Task: estimate the ωB97X-D3(BJ) result for gaseous InH2(AsH3) (name: (arsine)dihydridoindium).
Answer: indium–hydrogen distance (centre to ligand) 1.744 Å, In–As interatomic distance 2.806 Å, As–In–H angle 95 degrees and H–In–H angle 121 degrees

Task: estimate the DFT (PBEsol) result for HfO<sub>2</sub>:Ti (Pca2₁, Ti on 6.25% of cation sites) ((001) film, +1% biaxial strain, Hf<sub>30</sub>Ti<sub>2</sub>O<sub>64</sub> SQS cell, single domain, axis 1 = long axis, axis 3 ∥ P (fluorite reference)) (remark: not checked against measurements).
Answer: d<sub>33</sub>,f along the film normal -5.70 pm/V